Compound, Symmetry, System, Functional, Remark, Result
cubic diamond (C), -, "point defect Cl_C, q = +2, S = 1/2, approximately C_3v symmetry", HSE06, -, integrated spin density summed over all C sites 0.82 electrons; integrated spin density summed over all Cl sites 0.18 electrons
4H-SiC, -, "nearest-neighbor P_C–V_C pair, polytype: 4H, defect charge: 0, total spin: 1/2, sites: hexagonal C and quasi-cubic C, approx. defect point group: Cs", r2SCAN on HSE06 geometries, this charge is never the stable one, integrated spin density summed over all C sites 0.32 electrons; integrated spin density summed over all P sites 0.01 electrons; integrated spin density summed over all Si sites 0.68 electrons
beta-Si3N4, P63/m, "C on N's site next to P on Si's site, charge +1, spin 1/2, on the N site with 3 Si at a mean 1.73 Å, about Cs symmetry", DD-PBE0 on HSE06 geometries, -, integrated spin density summed over all C sites 0.71 electrons; integrated spin density summed over all N sites 0.24 electrons; integrated spin density summed over all P sites 0.03 electrons; integrated spin density summed over all Si sites 0.03 electrons
alpha-quartz SiO2, -, "nearest-neighbor C_Si–C_Si pair, defect charge +1, electron spin 1/2, point symmetry ~C1", r2SCAN on HSE06 geometries, -, integrated spin density summed over all C sites 0.00 electrons; integrated spin density summed over all O sites 1.00 electrons; integrated spin density summed over all Si sites 0.00 electrons